Computed values

formula; case; method; result
TiCpCl2 adsorbed on N/Ti-terminated TiN(100); -; rev-vdW-DF2; "net Bader charge of the adsorbate -0.31 e; work function shift on adsorption at 1 adsorbate per 1.07 nm² 0.25 eV; largest harmonic frequency of the adsorbed species 3154 cm-1"
Ru(CH2CHCHCH)(PhEt) adsorbed on Ru(10-11); PhEt: ethylbenzene; rev-vdW-DF2; "net Bader charge of the adsorbate -0.79 e; work function shift on adsorption at 1 adsorbate per 1.59 nm² -1.11 eV; largest harmonic frequency of the adsorbed species 3054 cm-1"